DFT results

Within r2SCAN, MgCuAgI4 (space group C2) is found to have a volume of 35.2 Å³/atom.

half-Heusler YNiBi was studied in PBEsol, where its volume equals 21.7 Å³/atom.

Within MS-B86bl, Hf$_{2}$ZrV$_{3}$N$_{6}$ (space group P-62m) is found to have a volume of 10.3 Å³/atom.

Within PBEsol+D3, MgGa2SSe3 (space group P1) is found to have a volume of 23.4 Å³/atom.

Within HSE06, RbFeO$_{6}$I (space group P312) (remark: doubtful: two programs disagree under PBEsol) is found to have a volume of 15.5 Å³/atom.

Ta$_{2}$MoOs (space group Fm-3m) was studied in r2SCAN, where its volume equals 16.3 Å³/atom.

Within PET-OMat-S (machine-learned potential), CaLa$_{2}$Ag$_{6}$ (space group P6/mmm) is found to have a volume of 24.8 Å³/atom.

Within PBEsol, TaIrCo$_{4}$ (space group F-43m) (under biaxial strain of +0.75% in the (001) plane) is found to have a volume of 12.0 Å³/atom.

Within MACE-MPA-0 (machine-learned potential), ordered Sn$_{0.75}$Ge$_{0.25}$Te (space group P2/c) is found to have a volume of 31.3 Å³/atom.

Within PET-OMAD-S+D3(BJ) (machine-learned potential), In$_{7}$N$_{2}$PAs$_{4}$ (space group Imm2) is found to have a volume of 22.9 Å³/atom.

Within r2SCAN, Ag4Cd2SiGeS8 (space group Pm) (-1% biaxial strain in the (001) plane) is found to have a volume of 22.4 Å³/atom.

SnPb$_{5}$Se$_{5}$Te (space group P3m1) was studied in PBEsol, where its volume equals 28.7 Å³/atom.